DFT results

Compound; Space group; Method; Lowest zone-centre optic mode frequency (negative when imaginary) [cm^-1]
CrIr3; Pm-3m; DFT-r2SCAN; 127.8
Sr2TiAlO6; Fm-3m; DFT-HSE06; 150.7